Simulation summary

Mg2Hg3STe4 (space group R3m)
functional: PET-OMat-S (machine-learned potential)
elastic constant C44: 7.71 GPa
polycrystalline Poisson's ratio ν (Hill average): 0.373
speed of sound (longitudinal, polycrystalline): 2.873 km/s
polycrystalline transverse sound velocity: 1.292 km/s
Debye temperature derived from elastic moduli: 134.1 K

Cs4HgP2 (space group R-3m)
functional: PET-OMAD-S (machine-learned potential)
elastic constant C44: 4.49 GPa
polycrystalline Poisson's ratio ν (Hill average): 0.315
speed of sound (longitudinal, polycrystalline): 2.292 km/s
polycrystalline transverse sound velocity: 1.190 km/s
Debye temperature derived from elastic moduli: 113.3 K

Ru2AlGa (space group P4/mmm)
functional: PET-OMat-S (machine-learned potential)
elastic constant C44: 114.2 GPa
polycrystalline Poisson's ratio ν (Hill average): 0.298
speed of sound (longitudinal, polycrystalline): 5.947 km/s
polycrystalline transverse sound velocity: 3.187 km/s
Debye temperature derived from elastic moduli: 442.8 K

BeMg3Se4 (space group I-42m)
functional: MACE-MPA-0 (machine-learned potential)
elastic constant C44: 31.66 GPa
polycrystalline Poisson's ratio ν (Hill average): 0.307
speed of sound (longitudinal, polycrystalline): 5.024 km/s
polycrystalline transverse sound velocity: 2.650 km/s
Debye temperature derived from elastic moduli: 303.7 K

SrMg2N2 (space group P-3m1)
functional: PET-OMAD-S (machine-learned potential)
elastic constant C44: 85.63 GPa
polycrystalline Poisson's ratio ν (Hill average): 0.193
speed of sound (longitudinal, polycrystalline): 7.183 km/s
polycrystalline transverse sound velocity: 4.430 km/s
Debye temperature derived from elastic moduli: 600.2 K

GaAl5N3P3 (space group P3m1)
functional: DFT-PBEsol
elastic constant C44: 51.45 GPa
polycrystalline Poisson's ratio ν (Hill average): 0.289
empirically estimated Vickers hardness: 8.710 GPa
speed of sound (longitudinal, polycrystalline): 7.848 km/s
polycrystalline transverse sound velocity: 4.278 km/s
Debye temperature derived from elastic moduli: 577.2 K

SrS2 (space group I4/mcm)
functional: PET-OMAD-S (machine-learned potential)
elastic constant C44: 29.70 GPa
polycrystalline Poisson's ratio ν (Hill average): 0.258
speed of sound (longitudinal, polycrystalline): 4.989 km/s
polycrystalline transverse sound velocity: 2.850 km/s
Debye temperature derived from elastic moduli: 331.4 K

CdInSbSe (space group R3m)
functional: PET-OMAD-S (machine-learned potential)
elastic constant C44: 16.84 GPa
polycrystalline Poisson's ratio ν (Hill average): 0.309
speed of sound (longitudinal, polycrystalline): 3.506 km/s
polycrystalline transverse sound velocity: 1.843 km/s
Debye temperature derived from elastic moduli: 194.3 K